Calculated properties

With r²SCAN, we obtain for a Zn atom (with a share of the trapped electrons; neighbours O at 1.98, 2.00 and 2.02 Å; nearest metal Zn at 2.52 Å; 1.86 Å from the defect) at an O vacancy (charge 0; the missing O was bonded to 4 Zn; nearest metals Zn at 1.5 Å, Zn at 1.8 Å, Zn at 1.9 Å, Zn at 3.2 Å and Zn at 3.3 Å) in In-Ga-Zn oxide (amorphous, 1:1:4 metal atomic ratio) (remark: such values missed their lab check; a learned potential made the glass) a ⁶⁷Zn NQCC (C_Q) of -8.1 MHz and a quadrupolar asymmetry of 0.20.

With rev-vdW-DF2, we obtain for N<sub>2</sub> adsorbed on the W(110)(2×1)-O surface with O in threefold hollows at 1/2 ML (coverage 0.88 × 10¹⁴ cm⁻², molecular state) (remark: not checked against measurements) an E<sub>ads</sub> (negative for stable adsorption) of -0.33 eV.

Calculations on an adlayer of atomic I on Al/Ni-terminated NiAl(110) (0.94 nm² cell) with rev-vdW-DF2 yield a work function Φ at 4.3 nm⁻² of 4.27 eV, a mean atoms-in-molecules (Bader) net charge per adsorbate at 4.3 per square nanometre of -0.40 e, a work function Φ at 5.3 nm⁻² of 4.45 eV, a mean atoms-in-molecules (Bader) net charge per adsorbate at 5.3 per square nanometre of -0.44 e, a work function Φ at 6.4 nm⁻² of 4.54 eV and a mean atoms-in-molecules (Bader) net charge per adsorbate at 6.4 per square nanometre of -0.45 e.

Calculations on the reaction NH2(surface) + 1/2 Br2(g) → Br(surface) + 1/2 N2(g) + H2(g) on NH<sub>2</sub>/NH-terminated a-Si<sub>3</sub>N<sub>4</sub> after NH<sub>2</sub> → Br exchange at 2.6 sites/nm² (rearranged structure) (1.16 nm² surface cell) with r²SCAN+rVV10 (remark: not checked against measurements; its edge-sharing tetrahedra may be unusually reactive; one patch of a glass that a learned potential made) yield a mean ΔE<sub>rxn</sub> from zero up to this coverage of 0.11 eV.

With HSE06, we obtain for a Sc atom occupying a Ga lattice site in zinc-blende AsGa (F-43m, #216) (charge state q = 0) (remark: from a small supercell, whose images affect the defect strongly) an onsite force constant Φ<sub>ii</sub> of the scandium atom along any direction of 10.3 eV/Å².

Calculations on the H-loss channel forming Fe(CO)<sub>3</sub>⁻ in DEA to gaseous FeH(CO)<sub>3</sub> with B2GP-PLYP-D3(BJ)//ωB97X-D3(BJ) (remark: not checked against measurements; a ground state's spin is unsure; spin-contaminated) yield a thermochemical threshold E<sub>th</sub>(0 K) of 1.27 eV.

With ωB97M-V//ωB97X-D3(BJ), we obtain for gaseous La(SH)3 (name: tris(sulfanyl)lanthanum) (remark: not checked against measurements) an IP_vert of 9.54 eV, an adiabatic ionization energy of 8.41 eV, a vertical electron affinity of 1.01 eV, an electron affinity E(optimized neutral) − E(optimized anion) of 1.21 eV and a vertical electron detachment energy of the anion of 1.51 eV.

Calculations on the reaction Mo(OH)* → Mo* + OH* on Mo/Si-terminated tetragonal MoSi2(110) with harmonic transition-state theory on RPBE//rev-vdW-DF2 yield a lg(k<sub>fwd</sub>/s⁻¹) at 200 °C of -0.7, a lg(k<sub>fwd</sub>/s⁻¹) at 300 °C of 1.5, a lg(k<sub>fwd</sub>/s⁻¹) at 400 °C of 3.0 and a log10(k<sub>rev</sub>/s⁻¹) at 300 °C, per site at unit coverages of 10.6.

With r²SCAN+rVV10//rev-vdW-DF2, we obtain for a (3 1 0) slab of AlCu (C2/m, #12) (outer planes as cut: Al/Cu/Cu/Al2 at depths of 0.0/0.2/0.5/0.9 Å, axes: 12.1 × 4.1 × 6.9 Å) (remark: not checked against measurements) a work function Φ of 4.31 eV.

With B3LYP-D4/C-PCM, we obtain for the aqueous Ga–N cleavage intermediate of Ga(OH)<sub>2</sub>(H<sub>2</sub>O)-NHGa(OH)<sub>2</sub>(H<sub>2</sub>O) (cluster model for GaN) with HCl as the attacking reagent (3 further explicit waters, etchant at 1 mol/L, its parts already together, a path on which the metal first binds the new group; at this point: with the bond whole and a new group other than water on the metal) a Ga–N distance to the leaving group of 1.965 Å, a Ga-Cl bond length (entering group) of 2.232 Å and a new bond–leaving group bond angle of 107 °.

Calculations on an O atom (bonded to 2 In, 1 Ga and 1 Zn; 2.86 Å from the defect) at interstitial H (charge -1; as H on metal; nearest metals In at 1.9 Å, In at 2.0 Å, Ga at 2.7 Å, Ga at 2.8 Å and Zn at 3.0 Å) in non-crystalline InGaZnO<sub>4</sub> formed by cooling at 3 kelvin per picosecond with r²SCAN (remark: such values missed their lab check; a learned potential made the glass; usually not the lowest form at this charge) yield a ¹⁷O NMR quadrupolar coupling parameter C_Q of 1.80 MHz and a quadrupolar asymmetry of 0.61.

With r²SCAN+rVV10//rev-vdW-DF2, we obtain for the conversion of surface-bound Al(CH3)3Cl and RuCl3 into surface-bound Al(CH3)2Cl and Ru(CH3)Cl3 on Ru(0001) (remark: this method puts whole depositions too far uphill; a bond is so stretched that an adsorbate may be little more than its pieces) an energy of reaction with all species adsorbed separately of -0.12 eV.

Calculations on the band of the umbrella of SnH3 bonded to Ge (one mode per cell) at the reacting site after the step SnH4(g) → SnH3* + H* (at the two atoms of one dimer (bare Ge and bare Ge)) on (2×1) Si(001) with H termination everywhere else (cell area 2.4 nm²) with rev-vdW-DF2 (remark: not checked against measurements; the product may have lower forms) yield an infrared intensity per cell for polarization perpendicular to the surface of 140 km/mol.

With ωB97X-D3(BJ), we obtain for gaseous La(SH) (name: (sulfanyl)lanthanum) a La partial atomic charge (Hirshfeld) of 0.27 e and a Hirshfeld partial charge of the hydrosulfido ligand of -0.27 e.

Calculations on H2 adsorbed on hydroxylated monoclinic ZrO2(-111), with 4.5 bridging OH per nm², carrying the product of Mo(CO)6 → Mo(CO)5* + CO (1.33 nm² supercell) with transition-state theory on ωB97M-V//r²SCAN+rVV10 (remark: not checked against measurements) yield a log10 of the rate coefficient for molecular desorption in s⁻¹ at 150 °C of 12.6, a log10 of the rate coefficient for molecular desorption in s⁻¹ at 250 °C of 12.9 and a log10 of the rate coefficient for molecular desorption in s⁻¹ at 350 °C of 13.1.

Calculations on an excess nitrogen atom in a-W<sub>2</sub>N (mean over sampled cells, zero-point vibrations neglected) with RPBE on rescaled r²SCAN geometries (remark: not checked against measurements; the glass itself settled at a site, which makes this unsure; a learned potential made the glass) yield a dissolution energy per atom from gaseous N<sub>2</sub> at the most stable site of -0.88 eV.

With RPBE at r²SCAN's lattice, we obtain for a F atom occupying an O lattice site in α-Al<sub>2</sub>O<sub>3</sub> (charge state +1, C2 symmetry) a mean separation of the defect's fluorine atom from 2 neighbouring aluminum atoms of 1.939 Å.

Calculations on the scission of the germanium–oxygen bond in Ge(OH)<sub>3</sub>-OSi(OH)<sub>3</sub> (a molecular model for the oxide of SiGe) by H<sub>3</sub>PO<sub>4</sub> in water (associative attack at 1 molar etchant, with 3 more water molecules included explicitly) with PBE0-D3(BJ)/SMD//B3LYP-D4 (remark: this method missed its lab check) yield a complexation free energy at 25 °C (reactant complex minus separated reactants) of -8.5 kJ mol⁻¹, a Gibbs free energy change at 25 °C from the separated reactants to transition state 1 (Ge-O bond-forming step) of 28.9 kJ mol⁻¹, a G<sub>rel</sub> of the 1st intermediate (adduct, T = 25 °C, referenced to separated reactants) of 14.6 kJ mol⁻¹, a Gibbs energy ΔG of transition state 2 (transfer of hydrogen) relative to the infinitely separated reactants at 25 °C of 33.0 kJ mol⁻¹, a Gibbs free energy of the second intermediate (adduct) relative to the separated reactants at 25 °C of 34.1 kJ mol⁻¹ and a TS3 free energy vs. free reactants (Ge-O bond rupture, 25 °C) of 37.1 kJ mol⁻¹.

Calculations on NbGe2 (P6222) (r2SCAN structure) with r²SCAN+SOC + Boltzmann transport with a constant mean free path (remark: the same calculation in r2SCAN missed its lab check) yield an ordinary low-field Hall coefficient R<sub>H</sub> for B ∥ a at 295 K (negative for electrons) of 3.05 ×10⁻¹⁰ m³/C, a low-field ordinary Hall coefficient R<sub>H</sub> at 295 K for B ∥ c of 1.68 ×10⁻¹⁰ m³/C and an orientation-averaged normal Hall coefficient at 295 K (low field, negative for n-type conduction) of 2.59 ×10⁻¹⁰ m³/C.

Calculations on the formation of surface-bound C<sub>6</sub>H<sub>6</sub> and H from adsorbed cyclo[CH<sub>2</sub>CHCHCHCHCH] on Ir(111) with rev-vdW-DF2 (remark: not checked against measurements) yield an energy of reaction with all species adsorbed separately of -0.47 eV.

Calculations on an Ir atom occupying a Si lattice site in alpha-quartz O<sub>2</sub>Si (charge 0, spin 3/2, about C1 symmetry, nucleus: O with 2 Si at 1.61 Å, 3.57 Å from the atom with the most spin) with r²SCAN on HSE06 geometries yield a ¹⁷O quadrupolar coupling constant C<sub>Q</sub> of -5.41 MHz and a Voronoi spin population of the atom of 0.006 electrons.

Calculations on the reaction CH3* → CH2* + H* on Al/Rh-terminated RhAl(110) with harmonic transition-state theory on optB88-vdW//rev-vdW-DF2 (remark: the same calculation in rev-vdW-DF2 missed its lab check on barriers) yield a lg(k<sub>fwd</sub>/s⁻¹) at 200 °C of 6.4, a lg(k<sub>fwd</sub>/s⁻¹) at 300 °C of 7.5, a lg(k<sub>fwd</sub>/s⁻¹) at 400 °C of 8.4 and a log10(k<sub>rev</sub>/s⁻¹) at 300 °C, per site at unit coverages of 9.5.

With r²SCAN+rVV10, we obtain for the reaction C2H5* → H* + C2H4(g) (β-hydride elimination; the group's β H atom goes to a surface Ga atom that is two bonds from its site) at two bonded surface atoms (Ga-C2H5 and N-H) on otherwise clean GaN(10-10) (1.32 nm² cell) (remark: not checked against measurements) an activation barrier of 1.49 eV, an energy barrier of the reverse surface reaction, from adsorbed products of 0.16 eV and an overall reaction barrier, maximum energy rise from any state to a subsequent state, including product desorption of 2.28 eV.

Calculations on Cl/PtAl<sub>2</sub>(110) (fluorite structure, 1 adatom/cell) (surface cell area 148 Å²) with r²SCAN + Boltzmann transport (remark: this method missed its lab check on pure metals) yield a degree of diffuse electron scattering, 1 - p (0 when purely specular) of 0.459, a resistivity size-effect coefficient per surface, Δρ × t, thick-film limit, average over current directions of 6.67 μΩ cm nm, a resistivity increase due to surface scattering times film thickness, per surface, for thick films carrying current along [1-10] of 5.69 μΩ cm nm, a resistivity increase due to surface scattering times film thickness, per surface, for thick films carrying current along [001] of 7.64 μΩ cm nm, a diffuse scattering cross section per defect of 14.0 Å² and a Δ(ρt)/n<sub>d</sub> with n<sub>d</sub> in nm⁻² (clean surface as reference) of 2.03 μΩ cm nm.